DFT results

r²SCAN+rVV10 gives the reaction SiMe2(NMe2)2 → C6H17N2Si* + H* (by C-H scission; SiMe2(NMe2)2 = bis(dimethylamino)dimethylsilane) on bare W(110) slab (1.13 nm² surface unit cell) a d<sub>TS</sub>(C–H) of the bond cleaved in the reaction of 1.41 Å, a lower limit on the imaginary-mode wavenumber at the TS of 958 cm-1 and a ZPE correction to E<sub>TS</sub> (reference: separated reactants) of -0.09 eV. r²SCAN+rVV10 predicts that the reaction CHO2* → H* + CO2 at a full inhibitor layer of HCOOH (bound by HCOOH → CHO2* + ½ H2; 7.2 per nm²) on bare Mo(110) slab (1.54 nm² surface unit cell) has a d<sub>TS</sub>(C–H) of the bond cleaved in the reaction of 1.46 Å, a shorter of the two scissile oxygen–molybdenum bond distances at the transition state of 2.04 Å, an oxygen–molybdenum distance in the transition state for the longer of the two such bonds broken in the reaction of 3.22 Å, a lower limit on the imaginary-mode wavenumber at the TS of 644 cm-1 and a zero-point energy change from the reactant state to the transition state of -0.19 eV. r²SCAN+rVV10 predicts that the reaction tBuCOOH → C5H9O2* + H* (by C-H scission; tBuCOOH = pivalic acid) on bare Ru(0001) (1.01 nm² cell) has a d<sub>TS</sub>(C–H) of the bond cleaved in the reaction of 1.55 Å and a lower limit on the imaginary-mode wavenumber at the TS of 1010 cm-1. r²SCAN+rVV10 predicts that the reaction HCOOH → CHO2* + H* (by C-H scission) on bare Cu(111) (0.88 nm² cell) has a d<sub>TS</sub>(C–H) of the bond cleaved in the reaction of 1.46 Å and a lower limit on the imaginary-mode wavenumber at the TS of 938 cm-1. r²SCAN+rVV10 gives the reaction pyrrole → C4H4N* + H* (by C-H scission, on the surface's metal atoms) on pristine TiN(100) (1.16 nm² surface unit cell) a d<sub>TS</sub>(C–H) of the bond cleaved in the reaction of 1.63 Å, a lower limit on the imaginary-mode wavenumber at the TS of 774 cm-1 and a ZPE correction to E<sub>TS</sub> (reference: separated reactants) of -0.19 eV. r²SCAN+rVV10 gives the reaction Mo(C6H6)2 → C12H11Mo* + H* (by C-H scission) on bare Pt(111) slab (1.07 nm² surface unit cell) (remark: crowded by its periodic images; its electronic state is in doubt) a d<sub>TS</sub>(C–H) of the bond cleaved in the reaction of 1.54 Å, a lower limit on the imaginary-mode wavenumber at the TS of 872 cm-1 and a ZPE correction to E<sub>TS</sub> (reference: separated reactants) of -0.21 eV. r²SCAN+rVV10 gives the reaction Ti(NMe2)4 → C8H23N4Ti* + H* (by C-H scission; Ti(NMe2)4 = tetrakis(dimethylamido)titanium) on bare Co(0001) slab (0.84 nm² surface unit cell) (remark: crowded by its periodic images) a d<sub>TS</sub>(C–H) of the bond cleaved in the reaction of 1.54 Å, a lower limit on the imaginary-mode wavenumber at the TS of 991 cm-1 and a ZPE correction to E<sub>TS</sub> (reference: separated reactants) of -0.09 eV. r²SCAN+rVV10 predicts that the reaction CH3* + H* → CH4(g) (recombinative desorption) at two neighbouring top atoms (Ga-CH3 and Ga-H) on otherwise H-covered GaN(0001), strained by +1.5% in its plane (H on three top atoms in four, 1.08 nm² cell) has a TS distance between the C and H atoms that become bonded of 1.36 Å, a TS bond length of the Ga–C bond that is cleaved of 2.18 Å, a TS bond length of the Ga–H bond that is cleaved of 1.95 Å and a lower bound on ν‡ (imaginary mode, absolute value) of 1111 cm-1. r²SCAN+rVV10 gives the reaction CH3* + H* → CH4(g) (recombinative desorption) at two bonded surface atoms (Ge-CH3 and Ge-H) on Si(110) surface with all other surface sites capped by H (surface cell area 1.25 nm²) a TS distance between the C and H atoms that become bonded of 1.53 Å, a TS bond length of the Ge–C bond that is cleaved of 2.19 Å, a TS bond length of the Ge–H bond that is cleaved of 1.91 Å and a lower bound on ν‡ (imaginary mode, absolute value) of 1268 cm-1.